crystal, symmetry, system, method, remark, ²⁹Si Fermi contact term [MHz], ²⁹Si dipolar hyperfine coupling T (A∥ = a_iso + 2T) [MHz]
diamond cubic Si, Fd-3m, "Au on Si's site next to C on Si's site, charge -1, spin 1, about C3v symmetry, nucleus: Si with 4 Si at 2.35 to 2.38 Å, 5.51 Å from the atom with the most spin, mean of 3 alike", HSE06 hybrid DFT, the isotropic part lacks core polarization, -4.51, -0.50